Within r²SCAN, Cs4GeO4 in P-1 is found to have a heat of formation of -1.75 eV/atom.

Ti2N2Se in P-3m1 (no spin) was studied in r2SCAN+rVV10, where its crystallographic density Dx equals 5.29 g cm⁻³, its cohesive energy per atom equals 5.99 eV/atom and its total DOS at the Fermi energy equals 0.125 per eV per atom.

LiRu2Al3 in Cmmm was studied in r2SCAN+rVV10, where its magnetization M equals 0.00 μ_B/atom.

Within r2SCAN+rVV10, TiZrZn₂N₄(010) in Pc is found to have an electron affinity (semilocal DFT) of 3.02 eV and a depth of the valence band maximum below the vacuum level in semilocal DFT of 4.87 eV.

10^20.7 cm⁻³ Nb-doped WS₂ from growth at 900 °C and anion share 0 was studied in VASP (PBEsol with hybrid band edges), where its log10 of the p-type carrier density in 1/cm³ equals 20.70.

Sr₃PO₄N in C2/m was studied in r2SCAN+U ΔSCF, scaled to measurement, where its estimated energy of the first 4f–5d absorption band of Eu²⁺ equals 2.30 eV.

NiLu₂BaO₅ in P4/mbm was studied in HSE, where its calculated VBM–CBM gap equals 4.28 eV.

Within r²SCAN, ScPS in Cmcm is found to have a heat of formation of -1.47 eV/atom.